Calculations on a metal with a share of the trapped electrons at an O vacancy holding one H (charge -1; with two electrons trapped on metals) in amorphous In-Ga-Zn oxide (In:Ga:Zn = 1:3:6) with r2SCAN ΔSCF (remark: not checked against measurements; a learned potential made the glass; some sites may ionize in a larger cell; some sites aren't minima in HSE06; some sites include a lasting rearrangement of the glass; most sites are probably less stable than at charge +1) yield a 1σ spread of the Ga 2p core-level binding-energy shift over 23 sites where that atom is Ga of 0.23 eV.

Calculations on a metal with a share of the trapped electrons at interstitial H (charge -1; with two electrons trapped on metals) in a-In–Ga–Zn–O with cation ratio In:Ga:Zn = 1:3:2 with r2SCAN ΔSCF (remark: not checked against measurements; a learned potential made the glass; some sites include a lasting rearrangement of the glass; most sites are probably less stable than at charge +1) yield a 1σ spread of the Ga 2p core-level binding-energy shift over 20 sites where that atom is Ga of 0.27 eV and a 1σ spread of the Zn 2p core-level binding-energy shift over 6 sites where that atom is Zn of 0.27 eV.